First-principles data

According to HSE06, GdGe16PTe30 (P1) has a calculated band gap Eg of 0.76 eV.